{"formula": "Na2O6Rh2Zn", "sg": "C2/m, no. 12", "xc": "DFT (r2SCAN)", "nearest-neighbour Rh–O distance [angstrom]": 1.96, "nearest-neighbour Zn–O distance [angstrom]": 1.98, "nearest-neighbour Na–O distance [angstrom]": 2.35}
{"formula": "MgCuAl2", "sg": "Cmcm", "xc": "DFT (r2SCAN)", "nearest-neighbour Cu–Al distance [angstrom]": 2.49, "nearest-neighbour Mg–Cu distance [angstrom]": 2.63}
{"formula": "F5PdY", "sg": "P-1, no. 2", "xc": "DFT (r2SCAN)", "K/G": 1.45, "v_l [km s⁻¹]": 3.45, "transverse acoustic velocity [km s⁻¹]": 2.07, "mean sound speed [km s⁻¹]": 2.29, "θ_D [K]": 268, "κ_min [W/(m K)]": 0.65}
{"formula": "AuPd6Ta", "sg": "P4/mmm, no. 123", "xc": "DFT (r2SCAN)", "zz component of the Ta electric-field-gradient tensor in its principal axis system [×10²¹ V/m²]": -4.05, "η of the EFG at Ta": 0.00, "modulus of the tantalum nuclear quadrupole coupling e²Qq/h [MHz]": 310, "highest NQR transition frequency for Ta [MHz]": 66.5}
{"formula": "AmEuO8V2", "sg": "I-4m2, no. 119", "xc": "hybrid DFT (HSE06)", "calculated smallest direct band-gap energy E_g,dir [eV]": 1.68}
{"formula": "ScGe (scandium monogermanide)", "sg": "Cmcm, no. 63", "xc": "DFT (r2SCAN)", "interband ε_2 averaged over 800–2500 nm": 27}
{"formula": "B4Ir5Rh", "sg": "C2/m, no. 12", "xc": "DFT (r2SCAN)", "ε′(633 nm)": -1.5, "optical dielectric constant (imaginary part, 633 nm)": 14}
{"formula": "C3Hf2Nb", "sg": "Pnma, no. 62", "xc": "DFT (r2SCAN)", "absorption cross section per unit volume of a small sphere in water from 400 to 700 nm [μm²/μm³]": 11, "absorption cross section per unit volume of a small sphere in water from 700 to 1350 nm [μm²/μm³]": 12}
{"formula": "Cs2Se6Y2Zr", "sg": "C2/m, no. 12", "xc": "r²SCAN+rVV10", "hole effective mass along [010] [mₑ]": 0.47, "hole effective mass along a [mₑ]": 0.48, "effective hole mass along the ab-plane normal [mₑ]": 21}
{"formula": "I6MgPa", "sg": "C2/m, no. 12", "xc": "r²SCAN+rVV10", "electron effective mass parallel to the layers [mₑ]": 6.7, "conduction-band density-of-states effective mass [mₑ]": 9.4, "effective DOS N_c (T = 300 K) [cm⁻³]": 7.2e+20, "splitting between the lowest CB and the next like-spin CB [eV]": 0.00, "spin splitting between the conduction band edges [eV]": 0.53, "m*_DOS,h [mₑ]": 22}
{"formula": "Al4La2Pd3Sn", "sg": "P-4m2, no. 115", "xc": "DFT (r2SCAN)", "formation enthalpy [eV/atom]": -0.81}
{"formula": "Sc2Ru", "sg": "I4/mmm", "xc": "DFT (r2SCAN)", "wavelength of the dip in reflectivity [nm]": 460, "reflectance at the dip [%]": 41}